r2SCAN+rVV10//rev-vdW-DF2 run on HCl* on Cl-precovered Mo(110), 8.9 Cl nm⁻², cell cross-section 1.12 nm^2 (remark: the same calculation in rev-vdW-DF2 missed its lab check on clean surfaces) finished: adsorption energy (negative if bound) = -0.21 eV
ωB97M-V//ωB97X-D3(BJ) run on gas-phase DEA reaction CuCl(C₂H₄) + e⁻ → Cu(C₂H₄) + Cl⁻ (remark: not checked against measurements) finished: thermochemical threshold energy at 0 K = 1.56 eV
RPBE run on aluminum monovacancy on the mixed aluminum–rhodium termination of CsCl-type RhAl(110), ideal, unreconstructed surface (remark: the same calculation in r2SCAN missed its lab check on pure metals' adatoms; a lower path may exist) finished: migration barrier (across [001]) = 2.03 eV, activation energy of diffusion, formation plus migration (across [001], stoichiometric crystal at 300 °C) = 3.62 eV
GGA-PBEsol run on a (110) superlattice of rutile TiO2 and SiO2, 1 and 1 cation planes in turn, stress-free, space group Pmm2, the ideal rutile cell's axes a ≤ b (remark: not checked against measurements) finished: lattice constant a = 4.438 Å, lattice constant b = 4.438 Å, lattice constant c = 2.796 Å, volume per formula unit = 27.53 Å³, largest deviation of a cell angle from 90° = 0.1 degrees
r²SCAN run on InP in F4̄3m, under equibiaxial tensile strain in the (111) plane, relaxed along the normal finished: strain normal to the plane (at 0.8% biaxial strain) = -0.5 %, strain normal to the plane (at 2% biaxial strain) = -1.1 %, strain normal to the plane (at 4% biaxial strain) = -2.2 %, strain normal to the plane (at 6% biaxial strain) = -3.1 %, strain normal to the plane (at 8% biaxial strain) = -4.0 %, strain normal to the plane (at 10% biaxial strain) = -4.8 %
transition-state theory on optB88-vdW//r2SCAN+rVV10 run on pristine amorphous HfO₂, butanethiol adsorbed, A = 1.19 nm², P = 10 Pa (remark: not checked against measurements; one patch of a glass that a learned potential made) finished: log10 of the equilibrium fractional coverage by the intact molecule, ignoring reactions (250 °C) = 0.0
optB88-vdW//rev-vdW-DF2 run on atomic H adsorbed on Rh(111) precovered with 6.0 CO per nm², 1.01 nm² cell (remark: the same calculation in rev-vdW-DF2 missed its lab check on clean surfaces) finished: formation energy (against H2(g)) = -0.44 eV, change in adsorption energy from the clean surface (positive if weaker) = 0.02 eV
DFT-LDA run on tetragonal (P42/nmc) Hf0.25Zr0.75O2 with Gd on 12.5% of the cation sites and compensating vacancies on 3.12% of the O sites, stress-free, one quasi-random Zr21Hf7Gd4O62 cell (remark: not checked against measurements; the atoms moved further after the cell was relaxed, which leaves some stress) finished: shortest edge of the pseudocubic cell = 5.078 Å, middle edge of the pseudocubic cell = 5.081 Å, longest edge of the pseudocubic cell = 5.096 Å
HSE run on D022 NbAl₃, cell and coordinates from the r²SCAN meta-GGA finished: mean Fermi velocity = 5.29 ×10⁵ m/s
LAK on r2SCAN geometries run on indium zinc oxide (amorphous, 5 In per 1 Zn), In atom (bonded to 6 O; 3.24 Å from the defect) at interstitial H (charge -1; as H on metal; nearest metals In at 1.9 Å, In at 1.9 Å, In at 2.1 Å, In at 3.0 Å and In at 3.2 Å) (remark: such values missed their lab check, which had only other elements; a learned potential made the glass; usually not the lowest form at this charge; the sign means little, as η is near 1) finished: quadrupole coupling C_Q of ¹¹⁵In = -186 MHz
PBE0-D3(BJ)//ωB97X-D3(BJ) run on gas-phase ion-pair dissociation e⁻ + InHI₂ → InI₂⁺ + H⁻ + e⁻ (remark: not checked against measurements) finished: thermochemical threshold energy at 0 K = 9.37 eV
a collision-limit estimate on CCSD(T)//PBE0-D3(BJ) run on gas-phase reaction Hf(iPr)(OMe)3 → Hf(OMe)3 + iPr (remark: not checked against measurements) finished: log10 of an upper bound on the high-pressure rate constant in s⁻¹ (200 °C) = -10.0, log10 of an upper bound on the high-pressure rate constant in s⁻¹ (300 °C) = -4.5, log10 of an upper bound on the high-pressure rate constant in s⁻¹ (400 °C) = -0.7